Computed values

| crystal | symmetry | method | remark | mean electron mass [m_e] |
|---|---|---|---|---|
| Mo₄S₅Se₂Te | Pm | HISS | doubtful | 0.58 |
| FrAgSnCl4F2 | C2 | DFT (r2SCAN) | - | 0.72 |